At the r²SCAN level, Pb2P2S6 [P21/c] shows a shear modulus of elasticity of 16 GPa and an elastic modulus of 41 GPa.
According to r²SCAN, antiperovskite Co3NZn has a shear modulus of elasticity of 110 GPa and an elastic modulus of 282 GPa.
According to r²SCAN, Ni2Sc3Zr3 [Cm] has a shear modulus of elasticity of 34 GPa and an elastic modulus of 91 GPa.
At the r²SCAN level, Ca2PbY2O4(BO3)2 [P21/c] shows a shear modulus of elasticity of 53 GPa and an elastic modulus of 139 GPa.
According to r²SCAN, FeLa2O4 [I4/mmm] has a shear modulus of elasticity of 61 GPa and an elastic modulus of 159 GPa.
According to r²SCAN, Ga2Ge2N2NaTh2 [P-3m1] has a shear modulus of elasticity of 25 GPa and an elastic modulus of 65 GPa.
According to r²SCAN, Al12Zr [R-3] has a shear modulus of elasticity of 33 GPa and an elastic modulus of 90 GPa.
According to r²SCAN, AlAsRu2 [P2_1] has a shear modulus of elasticity of 94 GPa and an elastic modulus of 242 GPa.
At the r2SCAN+rVV10 level, Au3Sb4Sm3 [I-43d] shows a shear modulus of elasticity of 46 GPa and an elastic modulus of 118 GPa.
At the r²SCAN level, AlCuNi2 [I4/mmm] shows a shear modulus of elasticity of 79 GPa and an elastic modulus of 207 GPa.
At the r²SCAN level, Bi4Nb10O36TcU [P-1] shows a shear modulus of elasticity of 66 GPa and an elastic modulus of 157 GPa.
At the r²SCAN level, hexagonal Mg2Ni shows a shear modulus of elasticity of 31 GPa and an elastic modulus of 81 GPa.
At the r²SCAN level, Ni6Si2Zr3 [Im-3m] shows a shear modulus of elasticity of 92 GPa and an elastic modulus of 235 GPa.
According to r²SCAN, Mg4Ni3Pt9 [Pm-3m] has a shear modulus of elasticity of 79 GPa and an elastic modulus of 207 GPa.
At the r2SCAN+rVV10 level, F6Li2V [C2/m] shows a shear modulus of elasticity of 21 GPa and an elastic modulus of 55 GPa.
According to r2SCAN+rVV10, O3Rb2Sn2 [R-3m] has a shear modulus of elasticity of 24 GPa and an elastic modulus of 59 GPa.
According to GGA-PBEsol, B2O6Sr3 [R-3c] has a shear modulus of elasticity of 18 GPa and an elastic modulus of 50 GPa.
At the r²SCAN level, Ca9Ir [P-3m1] shows a shear modulus of elasticity of 8 GPa and an elastic modulus of 21 GPa.
According to r²SCAN, BaMn2Co4As4 [I4/mmm] has a shear modulus of elasticity of 46 GPa and an elastic modulus of 118 GPa.
At the r²SCAN level, Ba3BiLi3Lu2O9 [C222_1] shows a shear modulus of elasticity of 46 GPa and an elastic modulus of 119 GPa.
According to GGA-PBEsol, CePt3 [Pm-3m] has a shear modulus of elasticity of 76 GPa and an elastic modulus of 203 GPa.
At the r2SCAN+rVV10 level, NbReO6 [P-1] shows a shear modulus of elasticity of 55 GPa and an elastic modulus of 134 GPa.
At the r²SCAN level, In8SSe15Zn4 [P1] shows a shear modulus of elasticity of 19 GPa and an elastic modulus of 49 GPa.
According to r²SCAN, Hf15N30Nd2Sc13 [C2/m] has a shear modulus of elasticity of 174 GPa and an elastic modulus of 419 GPa.
According to r2SCAN+U+rVV10, Cu2O3 [Fdd2] has a shear modulus of elasticity of 56 GPa and an elastic modulus of 147 GPa.
According to r²SCAN, Ge2Hf [P4/nmm] has a shear modulus of elasticity of 41 GPa and an elastic modulus of 110 GPa.
According to r²SCAN, Ag3Al2Ba [Cmcm] has a shear modulus of elasticity of 27 GPa and an elastic modulus of 71 GPa.
According to r²SCAN, G-phase Pd16Si7Zr6 has a shear modulus of elasticity of 57 GPa and an elastic modulus of 155 GPa.
At the r²SCAN level, CuKO3Rb4 [Immm] shows a shear modulus of elasticity of 8 GPa and an elastic modulus of 21 GPa.
At the r²SCAN level, Hf2Co3Ga [P63/mmc] shows a shear modulus of elasticity of 79 GPa and an elastic modulus of 202 GPa.
According to r2SCAN+D4, O15S2Te3 [C2/c] has a shear modulus of elasticity of 33 GPa and an elastic modulus of 77 GPa.
According to r²SCAN, Na2O7Si3 [C2/c] has a shear modulus of elasticity of 74 GPa and an elastic modulus of 182 GPa.